Simulation summary

Within PBEsol ΔSCF on r²SCAN+rVV10 geometries, a surface Mo atom (bonded to 10 Mo, and to 2 C and Ru of the adsorbate; 0.1 Å below the adsorbate-free surface's top heavy atom) beside the adsorbed product of the step Ru(dmbd)(CO)3 → Ru(dmbd)(CO)2* + CO* (dmbd = 2,3-dimethylbutadiene) on adsorbate-free Mo(110) (surface concentration Γ = 0.89 nm⁻²) (remark: its lab check passed, but had no case like this; the product may have lower forms) is found to have a Mo 3d5/2 core-electron binding energy (CEBE) from E_F on a scale anchored to one measured line of 227.46 eV and a Mo 3d5/2 relative binding energy (substrate line set to zero) of -0.44 eV.